Computed values

transition-state theory on optB88-vdW//r2SCAN+rVV10 gives the reaction Ru(C6H6)(chd) → C12H13Ru* + H* (by C-H scission; Ru(C6H6)(chd) = (benzene)(1,3-cyclohexadiene)ruthenium) at a full inhibitor layer of butanethiol (bound by BuSH → C4H9S* + ½ H2; 6.1 per nm²), less one molecule per cell, on clean Cu(111) surface (cell footprint 1.48 nm², gas pressure set to 10 Pa) (remark: not checked against measurements; assumes that the H is carried off; with estimated vibrations) a log10(r$_{net}$ / s⁻¹) per site at 150 °C, competing reactions neglected of -25.6, a log10(r$_{net}$ / s⁻¹) per site at 250 °C, competing reactions neglected of -20.9 and a log10(r$_{net}$ / s⁻¹) per site at 350 °C, competing reactions neglected of -17.6.